Task: estimate the r²SCAN+rVV10 with HSE06 band edges result for LaOBr(001) with an Ir(111) overlayer.
Answer: electron barrier height 2.29 eV

Task: estimate the r²SCAN+rVV10 result for NdHg(110) [Pm3̄m] on a W(110) [Im3̄m] substrate.
Answer: ideal work of separation 3.01 J/m², closest atomic contact across the interface 2.80 Å and work function difference (NdHg minus W) -1.57 eV

Task: estimate the DFT (r2SCAN) result for the (111) facet of ZrCuGe₂ (#129).
Answer: work function 4.4 eV

Task: estimate the r²SCAN+rVV10 result for WC(112̄0) [P6̄m2] on a Ba₂OTe(001) [P4/nmm] substrate.
Answer: closest atomic contact across the interface 2.77 Å and interface dipole 2.32 eV

Task: estimate the r²SCAN+rVV10 result for MgI2 on SnSe.
Answer: interlayer binding energy 13.1 meV/Å^2, d_interlayer 3.65 Å and interface dipole -0.164 eV

Q: What does r²SCAN+rVV10 give for In(101) on Y2Si2O7(111) (thortveitite structure) (remark: this method failed a lab check: a work of adhesion's change between two substrates)?
A: The ideal work of separation is 0.510 J/m², the W_adh (upper limit 2 × metal surface energy) is 0.505 J/m² and the θ_c is 91.3 degrees.

Task: estimate the r²SCAN+rVV10 result for P42/mnm CrO2(101) on P4/mmm MnGa(101).
Answer: ideal work of separation 2.34 J/m², closest atomic contact across the interface 1.82 Å and work function difference (CrO₂ minus MnGa) 1.14 eV

Q: What does r²SCAN+rVV10 with HSE06 band edges give for P-62m TaN(10-10) on I4/m Ga2Te5(100) (remark: this method failed a lab check: a barrier's change between two metals on one substrate)?
A: The electron barrier height is 0.773 eV.

Task: estimate the r²SCAN+rVV10 with HSE06 band edges result for ML MoSi₂N₄ supported on TaS₂ (remark: this method failed a lab check: a barrier's change between two contacts, against spectra).
Answer: electron barrier height 1.97 eV and hole barrier height 0.408 eV

Task: estimate the r²SCAN+rVV10 result for Er₂O₂Se(011̄1) [P3̄m1] on a SrTiO₃(100) [Pm3̄m] substrate.
Answer: ideal work of separation 1.65 J/m², closest atomic contact across the interface 2.00 Å and interface dipole -0.133 eV

Task: estimate the DFT (r2SCAN) result for Sc₃PbN (#221).
Answer: crystal density 6.61 g cm⁻³, formation energy ΔE_cp relative to the most competing phases 10 meV per atom, atomisation energy per atom 5.13 eV/atom and density of states at the Fermi level 0.62 per eV per atom

Q: What does DFT (r2SCAN) give for the (100) facet of Mg₃Sn₂O₇ (#36)?
A: The surface energy σ is 1.3 J/m².

Task: estimate the r²SCAN+rVV10 result for P63/mmc Zr2InN(0001) on R-3c Al2O3(0001) (remark: this method failed a lab check: work of separation).
Answer: ideal work of separation 1.64 J/m²

Q: What does r²SCAN+rVV10 give for ScPd₃(111) [Pm3̄m] on a VIr₃(111) [Pm3̄m] substrate?
A: The ideal work of separation is 4.79 J/m², the closest atomic contact across the interface is 2.74 Å and the work function difference (ScPd₃ minus VIr₃) is -0.874 eV.

Q: What does r²SCAN+rVV10 give for HfS₂(0001) [P3̄m1] on a Bi₂Ti₄O₁₁(201̄) [C2/c] substrate?
A: The ideal work of separation is 0.483 J/m², the closest atomic contact across the interface is 2.09 Å and the interface dipole is 1.11 eV.

Task: estimate the r²SCAN+rVV10 result for TiN(100) [Fm3̄m] on a CuSe₂(101) [Pnnm] substrate, fit 2.
Answer: ideal work of separation 1.43 J/m², closest atomic contact across the interface 2.61 Å and work function difference (TiN minus CuSe₂) -2.44 eV

Q: What does r²SCAN+rVV10 give for Fm-3m Au(110) on P63/mmc LiO(10-10)?
A: The closest atomic contact across the interface is 2.59 Å and the interface dipole is 1.63 eV.

Q: What does r²SCAN+rVV10 give for SrZnF₄(001) [I4₁/a] on a Cu₂ZnSnS₄(100) [I4̄] substrate?
A: The ideal work of separation is 0.569 J/m², the closest atomic contact across the interface is 1.99 Å and the interface dipole is 0.146 eV.

Q: What does r²SCAN+rVV10 give for BaO(100) [Fm3̄m] on a SnF₃(100) [Fm3̄m] substrate?
A: The ideal work of separation is 0.625 J/m², the closest atomic contact across the interface is 1.99 Å and the interface dipole is -2.64 eV.

Task: estimate the r²SCAN+rVV10 result for I-42d CuAlSe2(103) on Cm ScAl3N4(010) [wurtzite (11-20)].
Answer: ideal work of separation 1.16 J/m², closest atomic contact across the interface 1.80 Å and interface dipole 1.17 eV

Q: What does r²SCAN+rVV10 give for Pm-3m HoHg(100) on Fm-3m TiN(100)?
A: The ideal work of separation is 1.98 J/m², the closest atomic contact across the interface is 2.33 Å and the work function difference (HoHg minus TiN) is 0.493 eV.

Q: What does DFT (r2SCAN) give for KGdThTe6 (Imm2)?
A: The bulk modulus B is 25 GPa.

Q: What does r²SCAN+rVV10 give for RbI(110) [Fm3̄m] on a Ca₂Ga₂O₅(010) [Ima2] substrate?
A: The ideal work of separation is 0.580 J/m², the closest atomic contact across the interface is 2.72 Å and the interface dipole is -1.54 eV.

Q: What does r²SCAN+rVV10 give for TiAl₃(001) [I4/mmm] on a MgO(100) [Fm3̄m] substrate (remark: this method failed a lab check: work of separation)?
A: The ideal work of separation is 0.776 J/m².

Q: What does r²SCAN+rVV10 give for BaB₂Se₆(001) [Cmce] on a Sb₂S₃(100) [Pnma] substrate?
A: The ideal work of separation is 0.222 J/m², the closest atomic contact across the interface is 3.47 Å and the interface dipole is -0.0336 eV.

Q: What does r²SCAN+rVV10 give for P63/mmc CuScO2(11-22) on Fd-3m Ge(110), fit 2?
A: The ideal work of separation is 1.39 J/m², the closest atomic contact across the interface is 1.84 Å and the interface dipole is -0.665 eV.

Q: What does r²SCAN+rVV10 with HSE06 band edges give for a PbI₂/MoS₂ heterobilayer?
A: The conduction band discontinuity ΔE_c (positive if higher in PbI₂) is -0.0910 eV.

Q: What does DFT (r2SCAN) give for Sr2YNbO6 (P21/c)?
A: The net spin moment is 0.0 μ_B/atom.

Q: What does r²SCAN+rVV10 with HSE06 band edges give for Ti(0001) [P6₃/mmc]/Y₃TaO₇(110) [C222₁], fit 2 (remark: this method failed a lab check: a barrier's change between two metals on one substrate)?
A: The electron barrier height is 0.314 eV and the hole barrier height is 4.75 eV.

Task: estimate the r²SCAN+rVV10 result for VB(001) [Cmcm] on a BiTi₈O₇(010) [Cmmm] substrate.
Answer: ideal work of separation 4.03 J/m², closest atomic contact across the interface 2.08 Å and work function difference (VB minus BiTi₈O₇) 0.925 eV

Task: estimate the r²SCAN+rVV10 with HSE06 band edges result for monolayer MoSi2N4 on Zn(0001) (remark: this method failed a lab check: a barrier's change between two contacts, against spectra).
Answer: electron barrier height 0.340 eV and hole barrier height 2.04 eV

Q: What does r²SCAN+rVV10 give for α-NaFeO2-type SrHfN₂?
A: The cell volume per atom is 14 Å3/atom.